DFT results

orthorhombic MnFeCo2Ni4 (Pmm2), +0.5% [001] uniaxial strain by DFT-PBEsol => lattice parameter a 3.471 Å, lattice constant b 3.485 Å, lattice parameter c 7.026 Å, volumetric mass density 9.055 g/cc, mean NN distance 2.451 Å, shortest Co nearest-neighbour distance 2.446 Å